Computed values

[r2SCAN meta-GGA] Ti3Nb3Si4 (space group Amm2): room-temperature resistivity = 27.8 micro-ohm cm
[GGA-PBEsol] Mg₃RhSi₂Y₃ (space group P-62m): room-temperature resistivity = 37.5 micro-ohm cm